{"compound": "Sr₂BiI", "space_group": "R3̄m, No. 166", "method": "DFT-PBEsol", "remark": "doubtful", "electron effective mass m* [m_e]": 0.35}
{"compound": "SrSnO2", "space_group": "Pmmn", "method": "DFT-r2SCAN", "remark": "doubtful", "electron effective mass m* [m_e]": 0.67}
{"compound": "CuIn₃P₂S₂", "space_group": "P4̄m2, No. 115", "method": "r2SCAN+SOC", "remark": "doubtful: the gap is so narrow that the bands may be inverted", "electron effective mass m* [m_e]": 0.07}
{"compound": "Cd₃InGa₂Sb₃S₃", "space_group": "Cm, No. 8", "method": "DFT-HSE06", "electron effective mass m* [m_e]": 0.10}